DFT results

Formula  System  Method  Remark  Result
wurtzite CoO(0001) with 5.7 bridging OH per nm² (a model of cobalt's native oxide)  reaction HfCl4 → HfCl3* + Cl* at a full inhibitor layer of aniline (bound by aniline + OH* → C6H6N* + H2O; 3.6 per nm²), 1.40 nm² cell, gas at 10 Pa  transition-state theory on optB88-vdW//r2SCAN+rVV10  not checked against measurements; from a constrained structure, not a true saddle; other bonds change too; the constraint may raise the top; this method nearly closes the oxide's gap; with estimated vibrations  log10(k_−1/s⁻¹) for the reverse step at 250 °C 3.1
bare TiN(100) slab  reaction [C4H9O3P]H* + MoO2Cl2 → [C4H9O3P]MoO2Cl* + HCl at a full inhibitor layer of butylphosphonic acid (bound by BuPO3H2 → PC4H10O3* + ½ H2; 5.6 per nm²), less one molecule per cell,, A = 1.78 nm², P = 10 Pa  transition-state theory on rev-vdW-DF2//r2SCAN+rVV10  not checked against measurements; from a constrained structure, not a true saddle; the top may be a constrained point on the way into the layer; with estimated vibrations  log10(k_−1/s⁻¹) for the reverse step at 400 °C 11.5; log10 γ (γ = reaction probability per collision) at 400 °C -8.2
clean (110) surface of tungsten  reaction HfCp(NMe2)3 → C11H22HfN3* + H* (by C-H scission; HfCp(NMe2)3 = (cyclopentadienyl)tris(dimethylamido)hafnium) at a full inhibitor layer of trimethoxy(propyl)silane (bound by Si(nPr)(OMe)3 → SiC5H13O2* + CH2O* + ½ H2; 2.0 per nm²), A = 1.48 nm², P = 10 Pa  transition-state theory on rev-vdW-DF2//r2SCAN+rVV10  not checked against measurements; a product has no bond to the surface, and might desorb; the inhibitors move aside, over an unknown barrier; with estimated vibrations  log10(k_−1/s⁻¹) for the reverse step at 250 °C 4.8
bare Ru(0001)  reaction Ru(EtCp)(dmpd) → C14H19Ru* + H* (by C-H scission; Ru(EtCp)(dmpd) = (2,4-dimethylpentadienyl)(ethylcyclopentadienyl)ruthenium) at a full inhibitor layer of 3-hexyne (bound by hexyne → C6H9* + ½ H2; 3.2 per nm²), 1.57 nm² cell, gas at 10 Pa  transition-state theory on optB88-vdW//r2SCAN+rVV10  not checked against measurements; a product has no bond to the surface, and might desorb; with estimated vibrations  log10(k_−1/s⁻¹) for the reverse step at 250 °C 3.0
clean (110) surface of molybdenum  reaction Mo(MeCp)(CO)2(NO) → O* + C8H7MoNO2* (Mo(MeCp)(CO)2(NO) = dicarbonyl(methylcyclopentadienyl)(nitrosyl)molybdenum) at a full inhibitor layer of bis(dimethylamino)dimethylsilane (bound by SiMe2(NMe2)2 → SiC6H17N2* + ½ H2; 2.0 per nm²), A = 1.54 nm², P = 10 Pa  transition-state theory on optB88-vdW//r2SCAN+rVV10  not checked against measurements; a spectator ligand has slipped on or left its metal; from a constrained structure, not a true saddle; the inhibitors move aside, over an unknown barrier; the top may be a constrained point on the way into the layer; with estimated vibrations  log10(k_−1/s⁻¹) for the reverse step at 250 °C -10.4
a-Al$_2$O$_3$ with an OH site density of 7.2 sites/nm²  reaction O-H* + SiH3Cl → O-SiH3* + HCl, A = 1.11 nm², P = 10 Pa  transition-state theory on ωB97M-V//r2SCAN+rVV10  r2SCAN+rVV10 missed its lab check on sticking probabilities; a higher saddle may lie on the way; one patch of a glass that a learned potential made; other bonds change too; the saddle may be that of another motion; the slab has a lower form  log10(k_−1/s⁻¹) for the reverse step at 250 °C 7.5; log10 γ (γ = reaction probability per collision) at 250 °C -1.5
clean (111) surface of copper  reaction Hf(NMe2)4 → C8H23HfN4* + H* (by C-H scission; Hf(NMe2)4 = tetrakis(dimethylamido)hafnium) at a full inhibitor layer of methanethiol (bound by MeSH → CH3S* + ½ H2; 6.1 per nm²), less one molecule per cell,, A = 1.48 nm², P = 10 Pa  transition-state theory on rev-vdW-DF2//r2SCAN+rVV10  not checked against measurements; a product has no bond to the surface, and might desorb; the inhibitors move aside, over an unknown barrier; with estimated vibrations  log10(k_−1/s⁻¹) for the reverse step at 250 °C 11.6
a-Si$_3$N$_4$ with an areal density of 4.3 per nm² for NH$_2$ and 4.3 per nm² for NH  reaction C7H5O2* + H* → PhCOOH at a full inhibitor layer of benzoic acid (bound by PhCOOH + NH2* → C7H5O2* + NH3; 4.3 per nm²), cell footprint 1.16 nm²  transition-state theory on r2SCAN+rVV10  this method missed its lab check on layers' densities and losses; its edge-sharing tetrahedra may be unusually reactive; one patch of a glass that a learned potential made; other bonds change too; the saddle may be that of another motion; the slab has a lower form  log10(k_−1/s⁻¹) for the reverse step at 250 °C 12.3
methylated amorphous SiO$_2$ with 2.8 × 10¹⁴ Si-CH$_3$/cm² and 1.4 × 10¹⁴ OH/cm² (SiOCH model)  reaction Ru(chd)(CO)3 → Ru(chd)(CO)2* + CO (Ru(chd)(CO)3 = tricarbonyl(1,3-cyclohexadiene)ruthenium) at a full inhibitor layer of (dimethylamino)trimethylsilane (bound by SiMe3(NMe2) + H* → SiC3H9* + C2H7N; 0.7 per nm²), A = 1.45 nm², P = 10 Pa  transition-state theory on rev-vdW-DF2//r2SCAN+rVV10  not checked against measurements; a product has no bond to the surface, and might desorb; one patch of a glass that a learned potential made; the slab may have a lower form; with estimated vibrations  log10(k_−1/s⁻¹) for the reverse step at 250 °C 12.6
hydroxylated monoclinic ZrO$_2$($\bar{1}$11) with 4.5 bridging OH nm⁻²  reaction O-H* + Hf(MeCp)2Me(OMe) → O-Hf(MeCp)2Me* + MeOH (Hf(MeCp)2Me(OMe) = methoxo(methyl)bis(methylcyclopentadienyl)hafnium), A = 1.33 nm², P = 10 Pa  transition-state theory on rev-vdW-DF2//r2SCAN+rVV10  this method missed its lab check on sticking probabilities; a lower path may exist  log10(k_−1/s⁻¹) for the reverse step at 250 °C 5.9; log10 γ (γ = reaction probability per collision) at 250 °C -2.0
clean (0001) surface of cobalt  reaction Ru(EtCp)2 → C14H17Ru* + H* (by C-H scission; Ru(EtCp)2 = bis(ethylcyclopentadienyl)ruthenium) at a full inhibitor layer of bis(dimethylamino)dimethylsilane (bound by SiMe2(NMe2)2 → SiC6H17N2* + ½ H2; 0.7 per nm²), A = 1.47 nm², P = 10 Pa  transition-state theory on r2SCAN+rVV10  not checked against measurements; no path to this product was searched; the inhibitors move aside, over an unknown barrier; with estimated vibrations  log10(k_−1/s⁻¹) for the reverse step at 250 °C -1.9
a-HfO$_2$ with an OH site density of 6.7 sites/nm²  reaction O-H* + HfCp(NMe2)3 → O-Hf(C5H5)(NMe2)2* + HNMe2 (HfCp(NMe2)3 = (cyclopentadienyl)tris(dimethylamido)hafnium) at a full inhibitor layer of aniline (bound by aniline + OH* → C6H6N* + H2O; 4.2 per nm²), A = 1.19 nm², P = 10 Pa  transition-state theory on HSE06-D3(BJ)//r2SCAN+rVV10  not checked against measurements; a spectator ligand has slipped on or left its metal; a surface atom is drawn up, over an unknown barrier; an unconfirmed saddle; one patch of a glass that a learned potential made; with estimated vibrations  log10(k_−1/s⁻¹) for the reverse step at 250 °C 8.2